crystal; symmetry; case; method; remark; surface energy [J/m²]
KBiO2; C2/c; (110) surface; r2SCAN meta-GGA; -; 0.30
orthorhombic MoNiPd; Pmmn; (032) slab, no spin; r2SCAN meta-GGA; perhaps lowered by a distortion; 2.30
trigonal Sc₂C; P-3m1; (01-12) slab; r2SCAN meta-GGA; -; 1.26
rhombohedral Sc₇Ta₈N₁₆; R-3m; (0001) slab; r2SCAN meta-GGA; -; 0.89
orthorhombic TaNi₂Ir; Cmcm; (110) slab, no spin; r2SCAN meta-GGA; -; 2.58
rhombohedral Ni₅Pt₃; R-3m; (21-31) slab; r2SCAN meta-GGA; -; 2.11
Zn2SI2; P3m1; (10-13) surface; r2SCAN+rVV10; -; 0.24
tetragonal K₃In₂AlTe₆; I4/mcm; (101) slab; r2SCAN+rVV10; -; 0.39
orthorhombic KCuHfSe₃; Cmcm; (130) slab; r2SCAN meta-GGA; -; 0.40
hexagonal YHfRe₃Os; P6₃mc; (0001) slab; r2SCAN meta-GGA; -; 2.65
hexagonal ordered Sc₀.₅Al₀.₅HfN; P6₃/mmc; (10-11) slab; r2SCAN meta-GGA; -; 1.83
orthorhombic ZnUO₄; Imma; (100) slab; r2SCAN meta-GGA; -; 0.64
rhombohedral Ag₂Te₂Se; R-3m; (11-2) slab; r2SCAN+rVV10; -; 0.44
tetragonal Ba₈Hf₃Ta₄O₂₄; I4/mmm; (103) slab; r2SCAN meta-GGA; perhaps lowered by a distortion; 1.36
triclinic CuAl₂SiO₆; P1; (101) slab; r2SCAN+U; may be polar; 1.27
cubic Ru₂ZnSn; Fm-3m; (110) slab; r2SCAN+rVV10; -; 2.01